## monoclinic HfO₂, Hᵢ–Sc_Hf, net spin 1 μB at charge +1 and 0 μB at charge 0
HISS results
ΔQ (+1/0): 3.62 amu^½ Å
maximum ionic displacement between the +1 and 0 charge states: 0.18 Å

## InGaZnO₄ (P2/m), point defect V_O, with its cations ordered, on the O site with 1 Ga + 3 In neighbours at a mean 2.15 Å, net spin 0 μB at charge +2 and 1 μB at charge +1, in a metastable form at charge +1
r2SCAN results
remark: one charge is never the lowest (negative U); one charge would lose its carrier to a band
ΔQ (+2/+1): 3.28 amu^½ Å
maximum ionic displacement between the +2 and +1 charge states: 0.16 Å

## alpha-Al₂O₃, point defect Se_O, net spin 1 μB at charge +1 and 0 μB at charge 0
HSE06 results
remark: one charge is never the lowest (negative U)
ΔQ (+1/0): 1.34 amu^½ Å
maximum ionic displacement between the +1 and 0 charge states: 0.14 Å

## 4H-SiC (P6₃mc), point defect Be_C, on the quasi-cubic site of C, net spin 0 μB at charge +4 and 1 μB at charge +3
r2SCAN results
remark: it has rearranged away from the named sites; an unsure charge correction
ΔQ (+4/+3): 1.43 amu^½ Å
maximum ionic displacement between the +4 and +3 charge states: 0.16 Å

## bixbyite In2O3 (Ia-3), interstitial O, net spin 1 μB at charge -1 and 0 μB at charge -2
HSE06 results
remark: one charge is never the lowest (negative U)
ΔQ (-1/-2): 3.50 amu^½ Å
maximum ionic displacement between the -1 and -2 charge states: 0.25 Å

## diamond-cubic Ge, point defect Au_Ge, net spin 0 μB at charge +1 and 1 μB at charge 0
r2SCAN results
remark: the spin is unsure; depends on the cell's size
ΔQ (+1/0): 2.42 amu^½ Å
maximum ionic displacement between the +1 and 0 charge states: 0.09 Å

## an N dangling bond (backed by two Si) near the interface of Si3N4 on the polar faces of Al0.25Ga0.75N, 3.4 Å into the amorphous Si3N4 from interface 2, the N face, (000-1), of Al0.25Ga0.75N against Si3N4
HSE06 results
remark: one site in one model; the defect moves or rebonds away from this site; this method missed its lab check; includes rebonding
ΔQ (+1/0): 6.7 amu^½ Å

## sinoite (Si₂N₂O), point defect V_Si, net spin 0 μB at charge 0 and 1 μB at charge -1, in a metastable form at charge -1
HISS results
remark: one charge is never the lowest (negative U)
ΔQ (0/-1): 1.25 amu^½ Å
maximum ionic displacement between the 0 and -1 charge states: 0.11 Å

## diamond (C), point defect Hᵢ, net spin 1 μB at charge 0 and 0 μB at charge -1
r2SCAN results
ΔQ (0/-1): 0.25 amu^½ Å
maximum ionic displacement between the 0 and -1 charge states: 0.03 Å

## rock salt MgO, point defect P_O, net spin 0 μB at charge +3 and 1 μB at charge +2
HISS results
remark: it has rearranged away from the named sites; one charge is never the lowest (negative U)
ΔQ (+3/+2): 9.06 amu^½ Å
maximum ionic displacement between the +3 and +2 charge states: 1.14 Å

## quartz (SiO₂) (P3₂21), point defect Nb_Si, net spin 1 μB at charge 0 and 2 μB at charge -1
DD-r2SCAN results
ΔQ (0/-1): 2.78 amu^½ Å
maximum ionic displacement between the 0 and -1 charge states: 0.29 Å

## β-Si3N4 (P63/m), Pt on Si's site, net spin 0 μB at charge 0 and 1 μB at charge -1
r2SCAN results
ΔQ (0/-1): 3.28 amu^½ Å
maximum ionic displacement between the 0 and -1 charge states: 0.28 Å

## diamond cubic Si, point defect Bᵢ, net spin 0 μB at charge +1 and 1 μB at charge 0
r2SCAN results
remark: one charge is never the lowest (negative U)
ΔQ (+1/0): 4.77 amu^½ Å
maximum ionic displacement between the +1 and 0 charge states: 0.58 Å

## monoclinic ZrO₂ (P2₁/c), point defect Rh_Zr, net spin 2 μB at charge +1 and 1 μB at charge 0
DD-r2SCAN results
ΔQ (+1/0): 2.07 amu^½ Å
maximum ionic displacement between the +1 and 0 charge states: 0.18 Å

## beta-Ga₂O₃, point defect Cᵢ, net spin 1 μB at charge -1 and 0 μB at charge -2
r2SCAN results
ΔQ (-1/-2): 1.92 amu^½ Å
maximum ionic displacement between the -1 and -2 charge states: 0.12 Å

## rutile GeO2 (P42/mnm), Ti on Ge's site, net spin 0 μB at charge 0 and 1 μB at charge -1
DD-r2SCAN results
ΔQ (0/-1): 0.98 amu^½ Å
maximum ionic displacement between the 0 and -1 charge states: 0.07 Å

## CuAu-I ordered InGaAs2 (P-4m2), Ga on As's site, net spin 0 μB at charge 0 and 1 μB at charge -1
HISS results
ΔQ (0/-1): 4.37 amu^½ Å
maximum ionic displacement between the 0 and -1 charge states: 0.18 Å

## O vacancy close to the Ge(001)/Al₂O₃ interface, 3.5 Å into the amorphous Al2O3 from interface 1, the upper (001) face of Ge against Al2O3, at a site bonded to 3 Al
HSE06 results
remark: one site in one model; one charge is only metastable; includes a wider rearrangement of the stack; not converged with the cell's size; a lower structure may be missing; this method missed its lab check; includes rebonding
ΔQ (+2/+1): 21.7 amu^½ Å

## hexagonal La₂O₃ (P3̄m1), point defect V_O, on the O site with 6 La neighbours at a mean 2.73 Å, net spin 0 μB at charge 0 and 1 μB at charge -1
r2SCAN results
remark: one charge is never the lowest (negative U); one charge would lose its carrier to a band
ΔQ (0/-1): 2.33 amu^½ Å
maximum ionic displacement between the 0 and -1 charge states: 0.09 Å

## wurtzite GaN (P6₃mc), point defect V_Ga, net spin 3 μB at charge 0 and 2 μB at charge -1
HISS results
remark: the spin is unsure
ΔQ (0/-1): 1.81 amu^½ Å
maximum ionic displacement between the 0 and -1 charge states: 0.12 Å

## zinc blende InP, point defect Au_In, net spin 1 μB at charge -1 and 0 μB at charge -2
r2SCAN results
ΔQ (-1/-2): 2.45 amu^½ Å
maximum ionic displacement between the -1 and -2 charge states: 0.07 Å

## interstitial O near the interface of amorphous HfO2 on amorphous InGaZn4O7, 3.3 Å into the amorphous InGaZn4O7 from interface 1, bonded to 1 O + 2 Zn at charge 0, bonded to 1 Hf + 3 Zn at charge -2
HSE06 results
remark: one site in one model; includes a wider rearrangement of the stack; the defect moves or rebonds away from this site; not converged with the cell's size; its depth differs with its charge; this method missed its lab check; includes rebonding
ΔQ (0/-2): 17.8 amu^½ Å

## wurtzite ZnO (P6₃mc), point defect V_Zn, net spin 3 μB at charge +1 and 2 μB at charge 0
DD-r2SCAN results
ΔQ (+1/0): 2.85 amu^½ Å
maximum ionic displacement between the +1 and 0 charge states: 0.17 Å

## near-interface H interstitial in Si₃N₄/Si(001), 1.3 Å into the amorphous Si3N4 from interface 2, bonded to 1 N at charge +1, bonded to 1 Si at charge -1
HSE06 results
remark: one site in one model; one charge is only metastable; its depth differs with its charge; this method missed its lab check; includes rebonding
ΔQ (+1/-1): 11.4 amu^½ Å